- Cs₂NaTiCl₆ [Fm3̄m]: DFT-LDA spin polarisation near the Fermi level 100 %, largest spin moment on one atom 1.045 μB
- FePt₃Ni₈ [P2/m], ε_biax = +3% in the (100) plane, all other strains zero: DFT (PBEsol) (remark: doubtful) energy relative to the unstrained cell 31.65 meV/atom
- BaSrMnO₄ [I4mm]: MS-PBEl (remark: doubtful) hole mass (harmonic mean over directions) 1.663 m_e
- Rb₂AgCoCl₆ [P3̄m1]: r2SCAN meta-GGA (remark: doubtful) hole mass (harmonic mean over directions) 3.370 m_e